{"compound": "Ru(0001) with 1.0 Cl per nm² on its terrace", "system": "etch step *RuCl + *Cl → RuCl2(g) (the Ru is an adatom, and takes Cl from the terrace), 1.01 nm² cell", "method": "r2SCAN+rVV10", "remark": "not checked against measurements", "reaction energy excluding product desorption [eV]": 0.17}
{"compound": "HCHO(ads) → CH2(ads) + O(ads) on hexagonal MoSi2(10-11) (Si termination)", "method": "rev-vdW-DF2", "remark": "not checked against measurements", "ΔE_rxn (species adsorbed separately) [eV]": -1.06}